First-principles data

According to r²SCAN+D3(BJ), a neutral oxygen monovacancy in Ra2LaOsO6 [Fm-3m] (30 atoms per supercell) (remark: not the ground state) has a M_tot per cell of 9 μ_B and a max. atomic spin moment m_s of 1.645 μ_B.
At the HSEsol level, a (101)-oriented surface of Rb2PoCl6 [I4/m] (11.9 Å slab) shows an electron affinity of 3.15 eV.